Simulation summary

* Nb7MoN8 (Pmm2), (010) plane strained biaxially by -0.8%: PET-OMat-S (machine-learned potential) elastic strain energy 2.981 meV per atom, average in-plane normal stress (+ tensile, − compressive) -5.454 GPa
* CdZnSSe (Pmm2), (010) plane strained biaxially by +1%: SevenNet-l3i5 (machine-learned potential) elastic strain energy 1.345 meV per atom, average in-plane normal stress (+ tensile, − compressive) 0.866 GPa
* HfNbO4 (P-4m2), (001) plane strained biaxially by -1%: PET-MAD-S 1.6 (machine-learned potential) elastic strain energy 3.953 meV per atom, average in-plane normal stress (+ tensile, − compressive) -5.966 GPa
* Mg3Hf2O7 (Cmc21), +4.5% biaxial strain in the (001) plane: MACE-MPA-0 (machine-learned potential) elastic strain energy 37.10 meV per atom, average in-plane normal stress (+ tensile, − compressive) 7.737 GPa
* NaSnP (P6_3mc), (10-10) plane strained biaxially by +2%: PET-OMAD-S (machine-learned potential) elastic strain energy 3.852 meV per atom, average in-plane normal stress (+ tensile, − compressive) 1.192 GPa
* InGaSSe, sheet, +1.5% biaxial strain in its plane: r2SCAN+D4 elastic strain energy 3.338 meV per atom, average in-plane stress (tensile positive) 1.199 N/m
* Sc2O3 (R3m), +1% uniaxial strain along [1-100], other dimensions held: GGA-PBEsol elastic strain energy 0.890 meV per atom, uniaxial stress (tension positive) 2.595 GPa
* AgBiCl4, sheet, +1% uniaxial strain along a shortest lattice vector: PET-OMat-S (machine-learned potential) elastic strain energy 0.381 meV per atom, 2D uniaxial stress σ (positive in tension) 0.239 N/m
* InGa4AlSb6 (Cm), (001) plane strained biaxially by +3%: LDA elastic strain energy 14.75 meV per atom, average in-plane normal stress (+ tensile, − compressive) 2.668 GPa
* Ga5AlAs6 (Cm), biaxially strained by +1.5% in the (001) plane, cell otherwise fixed: GFN1-xTB (tight binding) elastic strain energy 4.137 meV per atom, average in-plane normal stress (+ tensile, − compressive) 1.867 GPa
* InGaO3 (Cm), +2% uniaxial strain along [010], other dimensions held: r²SCAN (remark: doubtful: it includes the strain energy of another functional's geometry) elastic strain energy 4.810 meV per atom
* SnSiGe2 (Cm), -3% biaxial strain in the (100) plane, other dimensions held: GFN1-xTB (tight binding) elastic strain energy 24.85 meV per atom, average in-plane normal stress (+ tensile, − compressive) -5.564 GPa
* Cd3S2Te (P3m1), -2% biaxial strain in the (0001) plane: GGA-PBE elastic strain energy 6.138 meV per atom, average in-plane normal stress (+ tensile, − compressive) -1.658 GPa
* Sr4ZrTi3O12 (Pmmm), (010) plane strained biaxially by +0.5%: GGA-PBEsol elastic strain energy 0.568 meV per atom, average in-plane normal stress (+ tensile, − compressive) 1.737 GPa
* In2Ga2PAs2Sb (Pmm2), -1.6% uniaxial strain parallel to [001]: PBEsol+D3(BJ) elastic strain energy 1.139 meV per atom, uniaxial stress (tension positive) -0.821 GPa
* Y2GeSnO7 (Cm), (010) plane strained biaxially by -0.75%: PET-OMat-S (machine-learned potential) elastic strain energy 0.866 meV per atom, average in-plane normal stress (+ tensile, − compressive) -1.198 GPa
* rutile IrO2, (110) plane strained biaxially by +1.5%: MACE-MPA-0 (machine-learned potential) elastic strain energy 8.529 meV per atom, average in-plane normal stress (+ tensile, − compressive) 7.972 GPa
* hexagonal H2CdO2, (0001) plane strained biaxially by -2.4%: r2SCAN+D4 elastic strain energy 6.087 meV per atom, average in-plane normal stress (+ tensile, − compressive) -3.922 GPa
* MoSeTe, isolated sheet, in-plane strain: +0.5%, biaxial: Stillinger-Weber (force field) elastic strain energy 0.620 meV per atom, average in-plane stress (tensile positive) 0.574 N/m
* C54 TiSi2 (Fddd), (001) plane strained biaxially by -1%: MACE-MPA-0 (machine-learned potential) elastic strain energy 2.387 meV per atom, average in-plane normal stress (+ tensile, − compressive) -2.798 GPa
* SnTe2 (Fd-3m), biaxially strained by +3% in the (001) plane, cell otherwise fixed: r²SCAN (remark: doubtful: it includes the strain energy of another functional's geometry) elastic strain energy -42.06 meV per atom
* Fe2CoPd5 (P4/mmm), (100) plane strained biaxially by +1.5%: EAM (force field) elastic strain energy 5.369 meV per atom, average in-plane normal stress (+ tensile, − compressive) 4.152 GPa
* Ta2NbN3 (P3), -2.4% [11-20] uniaxial strain, lateral dimensions fixed: GGA-PBEsol elastic strain energy 11.70 meV per atom, uniaxial stress (tension positive) -13.67 GPa
* SnSi2 (Cm), +3.6% uniaxial strain parallel to [100]: GGA-PBEsol elastic strain energy 9.920 meV per atom, uniaxial stress (tension positive) 3.614 GPa
* CsB2C6 (Amm2), +0.8% uniaxial strain parallel to [010]: GGA-PBE (remark: doubtful) elastic strain energy 0.359 meV per atom
* WTiO4 (Cmmm), biaxially strained by +3% in the (010) plane, cell otherwise fixed: r²SCAN (remark: doubtful) elastic strain energy 38.76 meV per atom
* PtNiCu6 (P4/mmm), biaxially strained by +4.5% in the (001) plane, cell otherwise fixed: PET-OMat-S (machine-learned potential) elastic strain energy 45.73 meV per atom, average in-plane normal stress (+ tensile, − compressive) 11.93 GPa
* C3Si (P3m1), +2.4% [0001]/[1-100] shear strain: GFN1-xTB (tight binding) elastic strain energy 2.721 meV per atom, τ_shear 4.370 GPa
* KNaGa2Te4 (I422), +1% uniaxial strain parallel to [110]: GGA-PBEsol elastic strain energy 0.317 meV per atom, uniaxial stress (tension positive) 0.345 GPa
* O1-NiO2 (P-3m1), biaxially strained by +1.5% in the (0001) plane, cell otherwise fixed: r2SCAN+rVV10 elastic strain energy 6.524 meV per atom, average in-plane normal stress (+ tensile, − compressive) 7.026 GPa
* Cu3AsS4 (Pmn21), -1% biaxial strain in the (001) plane: GGA-PBE elastic strain energy 1.916 meV per atom, average in-plane normal stress (+ tensile, − compressive) -1.515 GPa
* perovskite BaSnO3, -0.5% uniaxial strain parallel to [001]: GGA-PBEsol elastic strain energy 0.329 meV per atom, uniaxial stress (tension positive) -1.256 GPa